Formula, System, Theory, Remark, Result
"In-Ga-Zn oxide (amorphous, 2:1:3 metal atomic ratio)", "12 Ga atoms, quenched structure 1, no defects", HSE06 on r2SCAN geometries, such values missed their lab check; a learned potential made the glass, mean absolute C_Q(⁷¹Ga) (all sites) 15.6 MHz; mean absolute value of C_Q (eQV_zz/h) for ⁷¹Ga in the 6 GaO4 units 13.8 MHz; mean absolute value of C_Q (eQV_zz/h) for ⁷¹Ga in the 6 GaO5 units 17.4 MHz
"In-Ga-Zn oxide (amorphous, 1:2:1 metal atomic ratio)", "36 Ga atoms, quenched structure 3, no defects", HSE06 on r2SCAN geometries, such values missed their lab check; a learned potential made the glass, mean absolute C_Q(⁷¹Ga) (all sites) 18.0 MHz; mean absolute value of C_Q (eQV_zz/h) for ⁷¹Ga in the 24 GaO4 units 17.9 MHz; mean absolute value of C_Q (eQV_zz/h) for ⁷¹Ga in the 11 GaO5 units 18.2 MHz
low-density a-InGaZnO4 (ρ = 5.24 g/cm³), "24 Ga atoms, quenched structure 2, no defects", LAK on r2SCAN geometries, such values missed their lab check; a learned potential made the glass, mean absolute C_Q(⁷¹Ga) (all sites) 16.6 MHz; mean absolute value of C_Q (eQV_zz/h) for ⁷¹Ga in the 20 GaO4 units 16.8 MHz; mean absolute value of C_Q (eQV_zz/h) for ⁷¹Ga in the 4 GaO5 units 15.4 MHz
amorphous form of Ga2O3, "72 Ga atoms, quenched structure 3, no defects", r2SCAN, such values missed their lab check; a learned potential made the glass, mean absolute C_Q(⁷¹Ga) (all sites) 17.3 MHz; mean absolute value of C_Q (eQV_zz/h) for ⁷¹Ga in the 29 GaO4 units 17.6 MHz; mean absolute value of C_Q (eQV_zz/h) for ⁷¹Ga in the 40 GaO5 units 17.1 MHz; mean absolute value of C_Q (eQV_zz/h) for ⁷¹Ga in the 3 GaO6 units 16.9 MHz